DFT results

Formula & Symmetry & System & Theory & Remark & Substitution energy [eV] \\
\hline
thortveitite-type Sc2Ge2O7 & C2/m & V substituting for Ge, 1 in 6 & HSE06 & - & -2.47 \\
Al8As5Sb3 & P1 & Sn substituting for Sb (site 3 of 3), 1 in 6 & PBEsol & doubtful & 1.06 \\
FeNiSnO4 & Imma & Cu substituting for Fe, 1 in 4 & r2SCAN & - & 0.77 \\
Mg1 Nb1 Pd6 & #123 & Mo on the Nb site, 1 of 4 replaced & r2SCAN & - & 1.75 \\